Calculated properties

the rhombohedral Pb5 S3 Se2 (11-20) surface (R-3m) (8.5 Å thick layer) was studied in PBEsol, where its surface energy σ equals 0.36 J/m2.
Within r²SCAN+D3(BJ), N substituting for S (next to 1 Mo and 2 W) in WMoS4 (Pmma) (1 in 16) is found to have a lattice parameter a of 12.28 Å, a b lattice parameter of 3.159 Å, a lattice parameter c of 5.469 Å, an average distance from the dopant site to its 3 nearest neighbors of 2.006 Å and a volume change per atom of -1.415 %.
Al substituting for Pb (site 1 of 3) in Pb5SSe4 (C2/m) (1 in 15) was studied in PBEsol, where its substitution energy E$_{sub}$ equals 0.31 eV.
The (110) surface of TiWSi4 (F222) (6.0 Å film) was studied in optB86b-vdW, where its WF equals 4.47 eV.
In substituting for Si (In$_\text{Si}$) (site 3 of 3) in orthorhombic BaSi$_{2}$ (barium disilicide) (Pnma) (1 out of 16) was studied in PBEsol, where its substitution energy E$_{sub}$ equals 0.67 eV.
Within PBEsol, hexagonal Ag4 Al5 Cu1 (P-6m2) is found to have a D(E) averaged from about 0.4 eV below to about 0.4 eV above E$_{F}$ of 0.266 states/eV per atom.
monoclinic As2 Sb2 Ta5 (C2/m) was studied in PBEsol, where its E$_{f}$ equals -0.40 eV/atom.
Within WC, the tetragonal C2 Hf2 O1 Ti1 (110) surface (I4/mmm) (6.8 Å thick layer) is found to have a D(E) averaged from about 0.2 eV below to about 0.2 eV above E$_{F}$ of 0.308 states/eV per atom.
Neutral B in an interstitial position (B$_\text{i}$) in orthorhombic C1 Hf2 N2 Ti1 (Imm2) (periodic cell with 30 atoms) was studied in PBEsol, where its D(E) averaged from about 0.4 eV below to about 0.4 eV above E$_{F}$ equals 0.311 states/eV per atom.
Within r2SCAN, a neutral Mo-on-Al antisite (next to 10 Al and 2 Mo) in MoAl5 (R-3c) (48-atom cell) is found to have an average outward displacement of the defect's nearest neighbors of -0.024 Å and a max. displacement of host atoms of 0.123 Å.
Within PBE, CsCaYTe3 (Cmcm) is found to have a computed maximum bandgap in the neighbourhood of the Fermi energy of 1.467 eV and a computed E$_{gap}$ (HOMO-LUMO) of 1.467 eV.
Within PBEsol, orthorhombic LaSbO$_{4}$ (lanthanum orthoantimonate) (Pbcn) is found to have a hole effective mass m$_{h}$* harmonically averaged over directions of 1.316 m₀.
The neutral Sb vacancy (V$_\text{Sb}$) (next to 2 S, 3 Se and 1 Te) in a sheet of S1 Sb4 Se2 Te3 (periodic cell with 20 atoms) was studied in PBEsol, where its computed maximum bandgap in the neighbourhood of the Fermi energy equals 0.819 eV and its computed E$_{gap}$ (HOMO-LUMO) equals 0.000 eV.
Within PBEsol, the tetragonal C2 Nb1 V1 (110) surface (P4/mmm) (8.7 Å thick layer) is found to have a D(E) averaged from about 0.2 eV below to about 0.2 eV above E$_{F}$ of 0.555 states/eV per atom.
Within r2SCAN, N substituting for O (N$_\text{O}$) (site 3 of 3) in orthorhombic Ba3 O7 Ti2 (Fmm2) (1 out of 14) (remark: doubtful) is found to have a largest local magnetic moment (spin contribution) of 0.610 μB.
Within PBE, the monoclinic Au1 In1 Sn1 (001) surface (C2/m) (11.6 Å thick layer) is found to have a D(E) averaged from about 0.2 eV below to about 0.2 eV above E$_{F}$ of 0.420 states/eV per atom.
Within MACE-MPA-0 (machine-learned potential), the cubic Li1 Pd2 Sb1 (110) surface (Fm-3m) (11.3 Å thick layer) is found to have a surface energy σ of 0.67 J/m2.
Within WC, the cubic Cs1 K1 Se1 (110) surface (F-43m) (11.3 Å thick layer) is found to have a computed energy gap of 1.70 eV.
Within SevenNet-0 (machine-learned potential), monoclinic Co1 F8 Mn2 Zn1 (P2/m) is found to have a mean atomic volume of 13.0 Å³/atom.
Cd3ZnTe2Se2 (Amm2) was studied in r2SCAN, where its CBM effective mass equals 0.10 m₀.
SrZn3Cu2 (P6/mmm) was studied in r2SCAN, where its computed energy gap equals 0.00 eV.
Al substituting for Si (Al$_\text{Si}$) (site 3 of 4) in orthorhombic Hf1 Si4 Ti1 (Amm2) (with 5% aluminum) was studied in PBE, where its lattice parameter a equals 3.624 Å, its b lattice parameter equals 3.628 Å, its lattice parameter c equals 14.10 Å, its average distance from the dopant site to its 8 nearest neighbors equals 2.685 Å and its volume change per atom equals 0.415 %.
Within PBEsol, the rutile molybdenum dioxide (001) surface (4.0 Å thick layer) is found to have a computed energy gap of 0.00 eV.
Within PBEsol, the (10-11) surface of Au4Al (R-3m) (10.3 Å film) (remark: doubtful) is found to have a D(E) averaged from about 0.2 eV below to about 0.2 eV above E$_{F}$ of 0.368 states/eV per atom.